Calculated properties

We ran r²SCAN on Zr4Ti2Zn3C3 (zirconium titanium zinc carbide) [C2/c] and found that its electrons per atom (filled shells, Zr 4d) is 3.1, its band centre from the Fermi level (filled shells, Zr 4d) is -2.27 eV, its electrons per atom (filled shells, Ti 3d) is 2.8, its band centre from the Fermi level (filled shells, Ti 3d) is -1.97 eV, its electrons per atom (filled shells, Zn 3d) is 9.9 and its band centre from the Fermi level (filled shells, Zn 3d) is -6.98 eV. We ran r2SCAN+rVV10 on C20H28Cu3N4O16 [P-1] and found that its electrons per atom (filled shells, N 2p) is 3.7, its band centre from the valence band top (filled shells, N 2p) is -5.82 eV, its electrons per atom (filled shells, H 1s) is 0.5, its band centre from the valence band top (filled shells, H 1s) is -6.65 eV, its electrons per atom (filled shells, Cu 3d) is 9.3 and its band centre from the valence band top (filled shells, Cu 3d) is -2.24 eV. We ran r2SCAN+rVV10 on PbAt2 [R-3m] and found that its electrons per atom (filled shells, Pb 6s) is 2.0, its band centre from the valence band top (filled shells, Pb 6s) is -7.43 eV, its electrons per atom (filled shells, Pb 6p) is 1.7, its band centre from the valence band top (filled shells, Pb 6p) is -2.80 eV, its electrons per atom (filled shells, At 6p) is 5.2 and its band centre from the valence band top (filled shells, At 6p) is -1.67 eV. We ran r2SCAN+rVV10 on YPTeSe3 [P-1] and found that its electrons per atom (filled shells, Se 4p) is 4.4 and its band centre from the valence band top (filled shells, Se 4p) is -2.82 eV. We ran r2SCAN+rVV10 on AcTl2O [P4/nmm] and found that its electrons per atom (filled shells, Tl 6p) is 1.6, its band centre from the Fermi level (filled shells, Tl 6p) is -2.50 eV, its electrons per atom (filled shells, O 2p) is 4.6 and its band centre from the Fermi level (filled shells, O 2p) is -4.54 eV. We ran r²SCAN on KTl3(SeO3)2 [C2/m] and found that its electrons per atom (filled shells, K 3p) is 6.0, its band centre from the valence band top (filled shells, K 3p) is -12.26 eV, its electrons per atom (filled shells, Tl 6s) is 1.8, its band centre from the valence band top (filled shells, Tl 6s) is -3.33 eV, its electrons per atom (filled shells, Tl 6p) is 0.7 and its band centre from the valence band top (filled shells, Tl 6p) is -3.07 eV. When Zr2Co3Ga5 [Ibam] is calculated with r²SCAN, the electrons per atom (filled shells, Zr 4d) is 3.0, the band centre from the Fermi level (filled shells, Zr 4d) is -2.34 eV, the electrons per atom (filled shells, Co 3d) is 7.9, the band centre from the Fermi level (filled shells, Co 3d) is -1.89 eV, the electrons per atom (filled shells, Ga 4s) is 1.1 and the band centre from the Fermi level (filled shells, Ga 4s) is -6.99 eV. We ran r²SCAN on La2Rh3ZnGe4 (lanthanum rhodium zinc germanide) [P-4m2] and found that its electrons per atom (filled shells, Zn 3d) is 9.9, its band centre from the Fermi level (filled shells, Zn 3d) is -7.52 eV, its electrons per atom (filled shells, Ge 4s) is 1.4, its band centre from the Fermi level (filled shells, Ge 4s) is -8.93 eV, its electrons per atom (filled shells, Ge 4p) is 2.9 and its band centre from the Fermi level (filled shells, Ge 4p) is -3.16 eV. We ran r²SCAN on half-Heusler TaIrSn and found that its electrons per atom (filled shells, Ta 5d) is 3.8, its band centre from the valence band top (filled shells, Ta 5d) is -2.11 eV, its electrons per atom (filled shells, Ir 5d) is 8.0, its band centre from the valence band top (filled shells, Ir 5d) is -3.05 eV, its electrons per atom (filled shells, Sn 5s) is 1.3 and its band centre from the valence band top (filled shells, Sn 5s) is -7.81 eV. We ran r2SCAN+rVV10 on Ba2ScGaS5 (barium scandium gallium sulfide) [Cmc21] and found that its electrons per atom (filled shells, S 3p) is 5.0 and its band centre from the valence band top (filled shells, S 3p) is -1.62 eV. When CaAu8In2 intermetallic [C2/m] is calculated with r²SCAN, the electrons per atom (filled shells, Au 5d) is 9.7, the band centre from the Fermi level (filled shells, Au 5d) is -4.69 eV, the electrons per atom (filled shells, In 5s) is 1.3, the band centre from the Fermi level (filled shells, In 5s) is -6.08 eV, the electrons per atom (filled shells, In 5p) is 2.4 and the band centre from the Fermi level (filled shells, In 5p) is -4.28 eV. We ran r²SCAN on Fe9Rh7 intermetallic [Pm-3m] and found that its electrons per atom (filled shells, Fe 3d) is 6.5, its band centre from the Fermi level (filled shells, Fe 3d) is -3.77 eV, its electrons per atom (filled shells, Rh 4d) is 8.4 and its band centre from the Fermi level (filled shells, Rh 4d) is -3.37 eV. We ran r²SCAN on ScAgGa2 intermetallic [Cmcm] and found that its electrons per atom (filled shells, Ga 4p) is 2.5 and its band centre from the Fermi level (filled shells, Ga 4p) is -3.35 eV. We ran r²SCAN on Zr2FeGe2 (zirconium iron germanide) [C2/m] and found that its electrons per atom (filled shells, Ge 4p) is 3.1 and its band centre from the Fermi level (filled shells, Ge 4p) is -3.47 eV. When Au2(SeO3)2(SeO4) [Cmc21] is calculated with r2SCAN+rVV10, the electrons per atom (filled shells, Au 5d) is 8.8, the band centre from the valence band top (filled shells, Au 5d) is -3.41 eV, the electrons per atom (filled shells, Se 4p) is 1.9, the band centre from the valence band top (filled shells, Se 4p) is -5.07 eV, the electrons per atom (filled shells, O 2p) is 4.8 and the band centre from the valence band top (filled shells, O 2p) is -2.92 eV. When Cr2GaN (chromium gallium nitride) [P63/mmc] is calculated with r²SCAN, the electrons per atom (filled shells, N 2p) is 4.2 and the band centre from the Fermi level (filled shells, N 2p) is -5.87 eV. We ran r²SCAN on TiP4O12 [Pbcn] and found that its electrons per atom (filled shells, Ti 3d) is 1.9, its band centre from the valence band top (filled shells, Ti 3d) is -4.04 eV, its electrons per atom (filled shells, P 3p) is 1.1, its band centre from the valence band top (filled shells, P 3p) is -5.74 eV, its electrons per atom (filled shells, O 2p) is 5.0 and its band centre from the valence band top (filled shells, O 2p) is -3.02 eV. We ran r²SCAN on RaSi7P10 [P1] and found that its electrons per atom (filled shells, Si 3p) is 2.5, its electrons per atom (filled shells, P 3p) is 3.8 and its band centre from the valence band top (filled shells, P 3p) is -3.16 eV. When BiInTe (bismuth indium telluride) [Pnma] is calculated with r2SCAN+rVV10, the electrons per atom (filled shells, In 5p) is 1.7, the electrons per atom (filled shells, Te 5s) is 1.7, the band centre from the valence band top (filled shells, Te 5s) is -11.20 eV, the electrons per atom (filled shells, Te 5p) is 4.3 and the band centre from the valence band top (filled shells, Te 5p) is -2.70 eV. We ran r2SCAN+rVV10 on K2Cd(SeCN)4·2H2O [C2/c] and found that its electrons per atom (filled shells, K 3p) is 6.0, its band centre from the valence band top (filled shells, K 3p) is -11.99 eV, its electrons per atom (filled shells, Cd 4d) is 10, its band centre from the valence band top (filled shells, Cd 4d) is -7.70 eV, its electrons per atom (filled shells, C 2p) is 2.2 and its band centre from the valence band top (filled shells, C 2p) is -3.82 eV. When LiCuSe (lithium copper selenide) [Pnma] is calculated with r²SCAN, the electrons per atom (filled shells, Cu 3d) is 9.8, the band centre from the valence band top (filled shells, Cu 3d) is -2.40 eV, the electrons per atom (filled shells, Se 4p) is 5.1 and the band centre from the valence band top (filled shells, Se 4p) is -3.84 eV. When CoTaTe3 (cobalt tantalum telluride) [P21/m] is calculated with r2SCAN+rVV10, the electrons per atom (filled shells, Te 5p) is 4.3 and the band centre from the Fermi level (filled shells, Te 5p) is -3.13 eV. We ran r²SCAN on La2Rh3ZnGa4 intermetallic [P-4m2] and found that its electrons per atom (filled shells, La 5d) is 2.0, its band centre from the Fermi level (filled shells, La 5d) is -2.57 eV, its electrons per atom (filled shells, La 4f) is 0.2, its band centre from the Fermi level (filled shells, La 4f) is -1.66 eV, its electrons per atom (filled shells, Rh 4d) is 8.4 and its band centre from the Fermi level (filled shells, Rh 4d) is -2.41 eV. When Mg4ZrPt5 intermetallic [P4/mmm] is calculated with r²SCAN, the electrons per atom (filled shells, Zr 4d) is 3.0, the band centre from the Fermi level (filled shells, Zr 4d) is -2.90 eV, the electrons per atom (filled shells, Pt 5d) is 9.3 and the band centre from the Fermi level (filled shells, Pt 5d) is -3.56 eV. We ran r²SCAN on YZrIr4 [F-43m] and found that its electrons per atom (filled shells, Y 4d) is 2.2, its band centre from the Fermi level (filled shells, Y 4d) is -3.25 eV, its electrons per atom (filled shells, Zr 4d) is 2.9, its band centre from the Fermi level (filled shells, Zr 4d) is -2.84 eV, its electrons per atom (filled shells, Ir 5d) is 7.9 and its band centre from the Fermi level (filled shells, Ir 5d) is -3.42 eV. We ran r2SCAN+rVV10 on RbK(NH2)2 [Pm] and found that its electrons per atom (filled shells, H 1s) is 0.4 and its band centre from the valence band top (filled shells, H 1s) is -5.71 eV. When MnFeF5·2H2O [Imma] is calculated with r2SCAN+U, the electrons per atom (filled shells, Mn 3d) is 5.1, the band centre from the valence band top (filled shells, Mn 3d) is -1.72 eV, the electrons per atom (filled shells, Fe 3d) is 5.5, the band centre from the valence band top (filled shells, Fe 3d) is -6.98 eV, the electrons per atom (filled shells, O 2p) is 5.1 and the band centre from the valence band top (filled shells, O 2p) is -4.79 eV. When La2GaSi3 (lanthanum gallium silicide) [Imm2] is calculated with r²SCAN, the electrons per atom (filled shells, Ga 4p) is 2.2, the band centre from the Fermi level (filled shells, Ga 4p) is -3.39 eV, the electrons per atom (filled shells, Si 3p) is 2.8 and the band centre from the Fermi level (filled shells, Si 3p) is -3.62 eV. We ran r²SCAN on Ti2TaNbC4 (titanium tantalum niobium carbide) [P2/m] and found that its electrons per atom (filled shells, Ti 3d) is 2.7, its band centre from the Fermi level (filled shells, Ti 3d) is -3.70 eV, its electrons per atom (filled shells, Ta 5d) is 3.7, its electrons per atom (filled shells, Nb 4d) is 3.9, its electrons per atom (filled shells, C 2p) is 3.3 and its band centre from the Fermi level (filled shells, C 2p) is -4.07 eV. When Sc5HfZn4 intermetallic [P4/mmm] is calculated with r²SCAN, the electrons per atom (filled shells, Sc 3d) is 2.1, the band centre from the Fermi level (filled shells, Sc 3d) is -1.45 eV, the electrons per atom (filled shells, Hf 5d) is 3.2, the band centre from the Fermi level (filled shells, Hf 5d) is -1.04 eV, the electrons per atom (filled shells, Zn 3d) is 9.9 and the band centre from the Fermi level (filled shells, Zn 3d) is -7.24 eV. When C5H6N2O4 [C2/c] is calculated with r2SCAN+rVV10, the electrons per atom (filled shells, N 2p) is 2.0 and the band centre from the valence band top (filled shells, N 2p) is -6.96 eV. When RbKUF6 [P-31c] is calculated with r2SCAN+U, the electrons per atom (filled shells, U 5f) is 2.7, the band centre from the valence band top (filled shells, U 5f) is -1.28 eV, the electrons per atom (filled shells, F 2p) is 5.5 and the band centre from the valence band top (filled shells, F 2p) is -4.85 eV.